Calculated properties

LDA gives Ag2Zn2AlGaTe6 [P1] (remark: doubtful: the gap is so narrow that the bands may be inverted) a hole mass (harmonic mean over directions) of 0.574 m_e.
PBEsol gives monoclinic CaZn3Te4 [Pm, #6] (remark: doubtful) a hole mass (harmonic mean over directions) of 0.308 m_e.
MS1 predicts that Cd2PbS2Te [P3m1] has a hole mass (harmonic mean over directions) of 0.327 m_e.
LDA gives GaAlBP3 [C2221] a hole mass (harmonic mean over directions) of 0.376 m_e.
PBEsol predicts that rhombohedral YIrH6 [R-3m, #166] has a hole mass (harmonic mean over directions) of 0.268 m_e, a shear modulus (Hill average) of 51.93 GPa, a Young's modulus (Hill average) of 130.1 GPa, an elastic constant C11 of 177.7 GPa and an elastic constant C12 of 46.65 GPa.
r²SCAN+D3(BJ) predicts that MgTa2O6 [Amm2] (remark: doubtful) has a hole mass (harmonic mean over directions) of 3.184 m_e.
r²SCAN gives triclinic Mg2Hg4Se3S3 [P1, #1] a hole mass (harmonic mean over directions) of 0.226 m_e, a highest zone-centre vibration of the computed cell of 342.3 cm⁻¹ and an energy of mixing from MgHg2S3 and MgHg2Se3 in the Imm2 structure of -3.555 meV/atom.
HSE06 predicts that tetragonal ZnCdSn2Sb4 [I-4, #82] (remark: doubtful: the gap is so narrow that the bands may be inverted) has a hole mass (harmonic mean over directions) of 0.048 m_e.
r²SCAN+D3(BJ) gives In5P4Sb [Cm] (remark: doubtful) a hole mass (harmonic mean over directions) of 0.132 m_e.
r²SCAN+D3(BJ) predicts that tetragonal Be2SSe [I-42d, #122] has a hole mass (harmonic mean over directions) of 0.570 m_e.
vdW-DF2 gives monoclinic Bi4Te4SeS [P2/m, #10] a hole mass (harmonic mean over directions) of 0.221 m_e, a shear modulus (Hill average) of 13.42 GPa, a Young's modulus (Hill average) of 33.82 GPa and a Poisson's ratio (Hill average) of 0.260.
r²SCAN+SOC gives rhombohedral RaB2H6 [R3m, #160] a hole mass (harmonic mean over directions) of 1.237 m_e.